Computed values

Sc$_{3}$NiIr$_{2}$Al$_{3}$ (P-62m) / r²SCAN / states at Fermi level with spin-orbit coupling 0.59 per eV per atom / cohesive energy with spin-orbit coupling 5.34 eV/atom